First-principles data

1. MnCo (P-6m2), (11-20) surface, 7.3 Å film: DFT (PBE) (remark: doubtful) vacuum work function 4.02 eV
2. Ag2InGaS4 (I-4, tetragonal), neutral Ag_Ga center, 32-atom simulation cell: DFT (PBE) computed max. energy gap near EF 0.527 eV, computed highest occupied to lowest unoccupied eigenvalue gap 0.000 eV
3. TaNbSe8 (P422, tetragonal): DFT (PBE) formation enthalpy -0.52 eV per atom
4. Ge5STe4 (Cm), (010) surface, 8.3 Å film: DFT (PBE) surface energy γ 0.21 J m⁻²
5. Pd2GeSi (P21, monoclinic), (100)-oriented surface, slab thickness = 9.9 Å: DFT (PBE) (remark: doubtful: it includes the strain energy of another functional's geometry) surface energy γ 0.63 J m⁻²
6. body-centered cubic strontium, (001)-oriented surface, slab thickness = 7.0 Å: r²SCAN+rVV10 (remark: doubtful: it includes the strain energy of another functional's geometry) surface energy γ 0.43 J m⁻²
7. GaAl2As3 (I-4m2, tetragonal): r²SCAN+D3(BJ) computed band-gap energy 1.74 eV
8. spinel MgGa2O4 (Fd-3m), neutral Mg-on-Ga antisite, 28-atom cell: PBE+D3 computed max. energy gap near EF 3.294 eV, computed highest occupied to lowest unoccupied eigenvalue gap 0.000 eV
9. HfSnO4 (Cmmm), (100) surface, 13.7 Å film: HSE06@PBE ionization potential 8.72 eV
10. InAlP2, (11-20) thin film, thickness ≈ 8 Å, indexed as {110} in the underlying cubic cell, Sb substituted for the outermost P: optB88-vdW computed band-gap energy 1.37 eV
11. Mn3Fe3Co2 (P-4m2, tetragonal), Ag_Mn center (next to 4 Fe and 4 Mn), on 1 of 12 sublattice sites: DFT (PBEsol) (remark: doubtful) cell parameter a 3.995 Å, lattice parameter c 5.648 Å, average distance from the dopant site to its 8 nearest neighbors 2.530 Å, relative change in mean atomic volume 2.679 %
12. GeSiO4 (P-421m, tetragonal), neutral Si_Ge center, 24-atom simulation cell: DFT (PBEsol) average outward breathing displacement of the defect's nearest neighbours -0.065 Å, largest displacement magnitude among host-lattice atoms 0.082 Å